Calculated properties

We ran DFT (r2SCAN) on Co1 Mg2 Sn1 (P6_3/mmc, No. 194) (ε_biax = -0.5% in the (0001) plane) and found that its density of states N(E) averaged over approximately EF ± 0.2 eV is 0.531 states/eV per atom, its ΔE vs. the undeformed cell is 0.535 meV/atom and its average in-plane normal stress (+ tensile, − compressive) is -1.171 GPa.
We ran LAK on Al1 Mn3 V2 (P4/mmm, No. 123) (remark: doubtful) and found that its density of states N(E) averaged over approximately EF ± 0.2 eV is 0.405 states/eV per atom, its DOS spin polarization near EF is 27.25 % and its largest single-site spin moment (m_max) is 3.293 μ_B.
When Ca3 O6 Rh1 (Fm-3m, No. 225) is calculated with DFT (PBEsol) (remark: doubtful: two programs disagree under PBEsol), the density of states N(E) averaged over approximately EF ± 0.2 eV is 0.704 states/eV per atom.
When Ta4Os (I4/m) is calculated with rev-vdW-DF2, the density of states N(E) averaged over approximately EF ± 0.2 eV is 0.593 states/eV per atom.
When BaAlO3 (Pm-3m) is calculated with r2SCAN-L, the density of states N(E) averaged over approximately EF ± 0.2 eV is 1.000 states/eV per atom.
We ran DFT (PBEsol) on Rh2Pt5 (C2/m) (+1% uniaxial strain along [100]) and found that its density of states N(E) averaged over approximately EF ± 0.2 eV is 1.818 states/eV per atom, its ΔE vs. the undeformed cell is 1.026 meV/atom and its uniaxial stress σ (positive in tension) is 2.283 GPa.
We ran DFT (r2SCAN) on Ga1 In3 Pt4 (I4/mmm, No. 139) and found that its density of states N(E) averaged over approximately EF ± 0.2 eV is 0.365 states/eV per atom.
When Au1 P1 Te1 (Cm, No. 8) (uniaxial strain ∥ [010]: -2.4%) is calculated with DFT (PBEsol) (remark: doubtful: the k-mesh, or the interpolation on it, may be too coarse), the density of states N(E) averaged over approximately EF ± 0.2 eV is 0.315 states/eV per atom.
We ran TPSS on Ru2 Ta1 (P6_422, No. 181) and found that its density of states N(E) averaged over approximately EF ± 0.2 eV is 1.222 states/eV per atom.
When W2AlC (P63/mmc) is calculated with hybrid DFT (HSE06), the density of states N(E) averaged over approximately EF ± 0.2 eV is 0.408 states/eV per atom.
We ran BEEF-vdW on Cr1 Hf4 N4 (I4/m, No. 87) and found that its density of states N(E) averaged over approximately EF ± 0.2 eV is 0.237 states/eV per atom, its DOS spin polarization near EF is -43.96 % and its largest single-site spin moment (m_max) is 0.356 μ_B.
We ran DFT (r2SCAN) on Al5 Cu2 (R-3m, No. 166) (ε_biax = +0.8% in the (0001) plane) and found that its density of states N(E) averaged over approximately EF ± 0.2 eV is 0.329 states/eV per atom, its ΔE vs. the undeformed cell is 1.212 meV/atom and its average in-plane normal stress (+ tensile, − compressive) is 1.608 GPa.
When Co2 Cr1 Cu1 O4 (C2/m, No. 12) (ε_biax = +2.4% in the (001) plane) is calculated with DFT (PBEsol), the density of states N(E) averaged over approximately EF ± 0.2 eV is 0.266 states/eV per atom, the DOS spin polarization near EF is 7.98 %, the largest single-site spin moment (m_max) is 3.352 μ_B and the average in-plane normal stress (+ tensile, − compressive) is 8.241 GPa.
We ran r2SCAN+D3(BJ) on F6 Hg1 Tc1 (C2/m, No. 12) (+2.25% shear, axes [001] and [010]) (remark: doubtful: the average over energy may be far from the value at the Fermi level itself, and can even change the other way) and found that its density of states N(E) averaged over approximately EF ± 0.2 eV is 1.422 states/eV per atom.
We ran DFT (PBEsol) on CdNi5 (P-62m) and found that its density of states N(E) averaged over approximately EF ± 0.2 eV is 1.500 states/eV per atom, its DOS spin polarization near EF is -69.58 %, its largest single-site spin moment (m_max) is 0.512 μ_B, its magnetocrystalline anisotropy energy E_MCA (positive favors an easy axis) is 0.007 meV/atom, its MCA energy density (+ easy axis, − easy plane) is 0.094 MJ/m³ and its mL (most magnetic element) is 0.040 μ_B.
We ran AM05 on Ge2 Mo1 V2 (P4/mbm, No. 127) and found that its density of states N(E) averaged over approximately EF ± 0.2 eV is 0.952 states/eV per atom.
We ran hybrid DFT (HSE06) on Ni2GeSi (P4/nmm) (+3% biaxial strain in the (001) plane) and found that its density of states N(E) averaged over approximately EF ± 0.2 eV is 0.246 states/eV per atom.
We ran vdW-DF on Ge1 Pb1 S3 (P-31m, No. 162) (remark: doubtful) and found that its density of states N(E) averaged over approximately EF ± 0.2 eV is 0.536 states/eV per atom.
We ran DFT (PBEsol) on Ge1 Pt1 Ta1 (P2_1/m, No. 11) and found that its density of states N(E) averaged over approximately EF ± 0.2 eV is 0.372 states/eV per atom, its VRH shear modulus G is 76.06 GPa, its Young's modulus (Voigt–Reuss–Hill average) is 202.5 GPa, its VRH Poisson's ratio is 0.331, its aggregate compressional wave velocity VP is 4.393 km s⁻¹ and its polycrystalline shear wave velocity is 2.209 km s⁻¹.
We ran r2SCAN+D3(BJ) on Ga2 S1 Sb2 Se5 (P-3m1, No. 164) (uniaxial strain ∥ [11-20]: +0.5%) and found that its density of states N(E) averaged over approximately EF ± 0.2 eV is 0.137 states/eV per atom, its ΔE vs. the undeformed cell is 0.146 meV/atom and its uniaxial stress σ (positive in tension) is 0.408 GPa.
When Co5 Cr1 (Cmmm, No. 65) (in the unit cell of CrRh5) is calculated with DFT (PBEsol), the density of states N(E) averaged over approximately EF ± 0.2 eV is 1.735 states/eV per atom, the DOS spin polarization near EF is -6.75 % and the largest single-site spin moment (m_max) is 1.939 μ_B.
When H6 Rh1 Zn1 (R-3, No. 148) is calculated with hybrid DFT (HSE06), the density of states N(E) averaged over approximately EF ± 0.2 eV is 0.070 states/eV per atom.
When B2 TiRu (+6.75% shear, axes [110] and [001]) is calculated with DFT (LDA), the density of states N(E) averaged over approximately EF ± 0.2 eV is 0.265 states/eV per atom and the mean Fermi velocity ⟨vF⟩ is 7.051 10⁵ m/s.
We ran hybrid DFT (HSE06) on A15 V3Au (Pm-3n, No. 223) (uniaxial strain ∥ [110]: -1%) and found that its density of states N(E) averaged over approximately EF ± 0.2 eV is 0.594 states/eV per atom.
We ran DFT (PBEsol) on rock-salt SnSb (Fm-3m) and found that its density of states N(E) averaged over approximately EF ± 0.2 eV is 0.446 states/eV per atom, its mean Fermi velocity ⟨vF⟩ is 13.61 10⁵ m/s, its VRH shear modulus G is 28.47 GPa, its Young's modulus (Voigt–Reuss–Hill average) is 73.65 GPa, its VRH Poisson's ratio is 0.293 and its aggregate compressional wave velocity VP is 3.711 km s⁻¹.
We ran hybrid DFT (HSE06) on Bi1 Gd4 O4 Sb1 (P4/mmm, No. 123) and found that its density of states N(E) averaged over approximately EF ± 0.2 eV is 0.118 states/eV per atom, its DOS spin polarization near EF is -1.02 % and its largest single-site spin moment (m_max) is 6.934 μ_B.
We ran hybrid DFT (HSE06) on LaB4C4 (P-6m2) (+1.2% biaxial strain in the (0001) plane) and found that its density of states N(E) averaged over approximately EF ± 0.2 eV is 0.290 states/eV per atom.
We ran WC on β-Cr2N (P-31m, No. 162) and found that its density of states N(E) averaged over approximately EF ± 0.2 eV is 1.031 states/eV per atom.
When CrMn2Fe (Fm-3m) is calculated with DFT (PBEsol) (remark: doubtful), the density of states N(E) averaged over approximately EF ± 0.2 eV is 1.070 states/eV per atom, the mean Fermi velocity ⟨vF⟩ is 2.414 10⁵ m/s, the DOS spin polarization near EF is 41.60 % and the largest single-site spin moment (m_max) is 1.940 μ_B.
When Fe1 Ge1 O1 S1 (P4/nmm, No. 129) is calculated with DFT (r2SCAN), the density of states N(E) averaged over approximately EF ± 0.2 eV is 0.301 states/eV per atom, the DOS spin polarization near EF is -67.19 % and the largest single-site spin moment (m_max) is 3.536 μ_B.
As measured, unstrained CrS (C2/c) has an ordered moment of 3.4 μB (for Cr, 77 K). We ran hybrid DFT (HSE06) on NiAs-type CrS (in the unit cell of TiS) and found that its density of states N(E) averaged over approximately EF ± 0.2 eV is 0.401 states/eV per atom, its DOS spin polarization near EF is 41.25 % and its largest single-site spin moment (m_max) is 3.630 μ_B.
When TiMo2S2Se4 (P3m1) (-1% uniaxial strain along [1-100]) is calculated with r2SCAN+D3(BJ), the density of states N(E) averaged over approximately EF ± 0.2 eV is 0.242 states/eV per atom, the ΔE vs. the undeformed cell is 1.103 meV/atom and the uniaxial stress σ (positive in tension) is -1.630 GPa.